ZnS (space group P3m1) by HSE → theoretical band gap 3.40 eV [measured: ZnS (β, F-43m): band gap 3.6 eV (0 K)]
CoPdNi (space group Imm2) by GGA-PBEsol → density of states within about 0.2 eV of the Fermi level 0.937 states/eV per atom, mean Fermi velocity 3.130 10⁵ m/s, spin polarisation near the Fermi level -69.58 %, largest spin moment on one atom 1.855 μB